First-principles data

crystal	case	theory	enthalpy of solution of Nb substituting for Mg [eV]	ΔH_sol(Nb on Mg site) at saturation [eV]	ΔV per Nb-for-Mg substitution [Å³]	Nb–vacancy binding energy for Nb on the Mg site [eV]
hexagonal magnesium diboride	Nb at infinite dilution	r²SCAN	-2.12	0.22	-1.6	-0.27